Computed values

According to r2SCAN with semicore states, a Zn atom (bonded to 5 O at 1.94 to 2.10 Å) in amorphous GaZnO_x (Ga/Zn = 1/2) (no defects, quench #3) (remark: such values missed their lab check; a learned potential made the glass) has an electric quadrupole interaction constant C_Q(⁶⁷Zn) of 15.2 MHz.
According to DFT-PBEsol, randomly placed Ta atoms on Ti sites in TiN (space group Fm-3m) (2.9 per 100 lattice sites, or 6% of the Ti sites) has an rms displacement u_rms of atoms from their lattice sites of 0.02 Å and an ε_max, largest principal strain against the volume-matched perfect crystal, in any cell, ±2 pp of 0.1 %.
According to DD-r2SCAN, the point defect Ru_{i} in gallium arsenide (GaAs) (total magnetization (μB): 0 for q = +2, 1 for q = +1) (remark: the carrier changes its orbital on the way; from an extrapolated curve; such barriers missed their lab check, and real ones can be far lower) has a classical activation energy for electron capture at charge +2, from the CC diagram of 1.56 eV.
According to ωB97X-D3(BJ), the transition state of the gas-phase ligand exchange PtH2(MeCp)(CH3) + SiH4 → PtH3(MeCp) + SiH3CH3 (singlet PES) has a length of the Pt-C bond being cleaved of 2.29 Å, a Pt–C Mayer BO (bond being broken) of 0.39, a length of the Si-H bond being cleaved of 2.07 Å, a Si–H Mayer BO (bond being broken) of 0.28, an interatomic distance R(Pt-H) of the incipient bond of 1.65 Å and a Mayer bond order between the bond-forming Pt and H atoms of 0.61.
According to LAK on r2SCAN geometries, an O atom (bonded to 1 In and 2 Ga at 1.84 to 2.18 Å) in amorphous InGaO_x (In/Ga = 1/1) (no defects, quench #6) (remark: such values missed their lab check; a learned potential made the glass) has a ¹⁷O quadrupole coupling constant (C_Q) of 3.64 MHz.
According to RPBE//rev-vdW-DF2, the formation of Ta(CH3OH)(CH3O)3(NH)* from Ta(CH3O)4(NH2)* on the N-terminated (10-11) facet of ε-phase TaN (remark: this method puts whole depositions too far uphill; a bond is so stretched that an adsorbate may be little more than its pieces) has a ΔE of reaction with adsorbates at infinite separation of 0.34 eV.
At the level of a mean-field microkinetic model on rev-vdW-DF2 (worse than guessing on published processes), thermal ALD of Ir on Ir(111) from Ir(C2H4)2(acac), then AlH3(N(CH3)3) (doses: 10 Pa for 2 s then 100 Pa for 10 s, with 5 s purges, acac: acetylacetonate) (remark: this model missed its lab check; the model has no sink for the precursor's carbon, so any that stays limits growth; by-products leave only because the model's crowding weakens their binding; the cycles deposit an excess of the co-reactant's metal, with solid IrAl favoured; the co-reactant alone keeps depositing its own metal) shows a net growth per cycle (GPC) of Ir at 200 °C of 0.023 atoms/nm².
According to transition-state theory on rev-vdW-DF2//r2SCAN+rVV10, the reaction O-BF2* + H2O → O-BF(OH)* + HF (co-reactant's ligand exchange; following O-H* + BF3 → O-BF2* + HF; the grafted B is bonded to one O of the surface) on (101) face of α-cristobalite (SiO2) bearing 4.9 single silanols (≡Si–OH) per square nanometre (A_cell = 1.63 nm²) (remark: r2SCAN+rVV10 missed its lab check on barriers; the products lie above the transition state) has a log10 of the reaction rate per free site (s⁻¹) from the gas phase at 1 Torr and 100 °C of 2.3, a log10 of the reaction rate per free site (s⁻¹) from the gas phase at 1 Torr and 200 °C of 1.9, a log10 of the reaction rate per free site (s⁻¹) from the gas phase at 1 Torr and 300 °C of 1.6, a log10 of the reaction rate per free site (s⁻¹) from the gas phase at 1 Torr and 400 °C of 1.4, a log10 k for the surface reaction of the adsorbed reactant (k in s⁻¹, 100 °C) of 4.0 and a log10 k for the surface reaction of the adsorbed reactant (k in s⁻¹, 200 °C) of 5.8.
According to DFT-r2SCAN, substitutional In on the Ti site in amorphous Ti38B25N37 (arithmetic mean over sites) (remark: not checked against measurements; a learned potential made the glass; other atoms move most in some hops; some hops end in hardly any well; only 2 sites gave a value; sites were chosen for an easy hop of the host's atom) has a barrier to jump into a neighbouring Ti vacancy of 0.92 eV.
According to ωB97X-D3(BJ), the transition state of the gas-phase oxidative addition Pt(acac)2 + CH4 → PtH(acac)2(CH3) (singlet path, step 2 of 2; acac: acetylacetonate) has a modulus of the imaginary frequency ω‡ of 717 1/cm and a sum of Hirshfeld charges on the atoms of the first reactant of -0.06 e.
According to PW6B95-D3(BJ)//ωB97X-D3(BJ), the initial complex formed between AlF3 and SiHCl in the gas phase en route to the insertion product Al(SiHClF)F2 (spin-zero state) (remark: not checked against measurements) has an enthalpy minus the summed enthalpies of the isolated reactants, all at 298 K of -135.5 kJ mol⁻¹.
At the HSE06-D3(BJ)//r2SCAN+rVV10 level, the reaction O-Ti(OEt)3* + H2O → O-Ti(OH)(OEt)2* + EtOH (co-reactant's ligand exchange; following O-H* + Ti(OEt)4 → O-Ti(OEt)3* + EtOH; the grafted Ti is bonded to one O and one OH of the surface) on hydroxylated anatase TiO2(001), with 4.7 terminal OH per nm² (1.28 nm² cell) (remark: not checked against measurements) shows a precursor-state adsorption energy before reaction (negative = bound) of -0.45 eV, an overall reaction energy, from separated reactants to separated products of 0.27 eV, an E_rxn with the gaseous product still adsorbed, relative to the separated reactants of -0.57 eV and a desorption energy of the gaseous product of 0.85 eV.
At the DFT-r2SCAN level, WC (space group P-6m2) (WC-type structure, in compression along [2-1-10], other stresses relaxed) shows a transverse strain perpendicular to the loading direction and to [0001] at 0.8% compressive strain of 0.2 %, a transverse strain perpendicular to the loading direction and to [0001] at 2% compressive strain of 0.6 %, a transverse strain perpendicular to the loading direction and to [0001] at 4% compressive strain of 1.1 %, a transverse strain perpendicular to the loading direction and to [0001] at 6% compressive strain of 1.7 %, a transverse strain perpendicular to the loading direction and to [0001] at 8% compressive strain of 2.2 % and a transverse strain perpendicular to the loading direction and to [0001] at 10% compressive strain of 2.5 %.
At the DD-PBE0 on HSE06 geometries level, Pd on Zr's site in monoclinic ZrO2 (space group P21/c) (charge -3, spin 1/2, about C1 symmetry, nucleus: O with 3 Zr at 2.06 to 2.20 Å and 1 Pd at 2.12 Å, 2.12 Å from the atom with the most spin) shows an isotropic ¹⁷O HFCC of -34.7 MHz, an A_dip(¹⁷O) (A∥ = A_iso + 2A_dip) of -5.87 MHz, a C_Q(¹⁷O) of -1.09 MHz and a net spin within the atom's Voronoi cell of 0.036 electrons.
According to RPBE//r2SCAN+rVV10, the reaction O-Ti(OiPr)3* + H2O → O-Ti(OH)(OiPr)2* + iPrOH (co-reactant's ligand exchange; following O-H* + Ti(OiPr)4 → O-Ti(OiPr)3* + iPrOH; the grafted Ti is bonded to one O and two OH of the surface) on hydroxylated α-Al2O3(0001), with 15.3 bridging OH per nm² (1.37 nm² cell) (remark: r2SCAN+rVV10 missed its lab check on barriers) has a reaction barrier with respect to the adsorbed initial state of 1.24 eV, an E_TS relative to the separated reactants of 0.98 eV, a backward activation energy from the adsorbed product complex of 0.97 eV and an overall barrier for reaction and desorption, taken as the largest uphill energy difference from any earlier to any later state of 1.24 eV.
At the RPBE//rev-vdW-DF2 level, the reaction Rh(hfac)(CO)2* → Rh(hfac)(CO)* + CO* on Rh(111) precovered with 10.2 Si per nm² (1.57 nm² cell, hfac: hexafluoroacetylacetonate) (remark: the barrier may be too high, as the path starts above the reactants' lowest state; it binds differently on the clean surface) shows a change in transition-state energy from the clean surface, with both energies relative to the gas of -0.18 eV.